formula; symmetry; method; result
cubic Lu4PdGa12; Im-3m, cubic; DFT-r2SCAN; "volumetric mass density 9.02 g/cc; decomposition energy ΔE_d (compound minus competing phases) -17 meV per atom; E_coh per atom 3.84 eV per atom; total density of states (TDOS) at E_F 0.16 per eV per atom"
orthorhombic CaGa2S4; Fddd, orthorhombic; DFT-r2SCAN; "volumetric mass density 3.31 g/cc; decomposition energy ΔE_d (compound minus competing phases) -36 meV per atom; E_coh per atom 4.12 eV per atom"